First-principles data

| Compound | Symmetry | Method | Remark | Highest Γ-point phonon frequency [cm-1] |
|---|---|---|---|---|
| AgInTe2O8 | No. 12 | PBEsol | without LO-TO splitting | 791 |